Computed values

With r²SCAN+rVV10, we obtain for Si(100)-(2×1):H (one H on each dimer atom) after adsorbing 0.8 HF per nm² (1.18 nm² slab cell) (remark: a rebuilt layer, which a real surface needn't reach; from a provisional projection) a mean H-Si ICOHP (added H bonded to 1 Si) of -5.99 eV and a mean H-Si bond order ICOBI (added H bonded to 1 Si) of 0.94.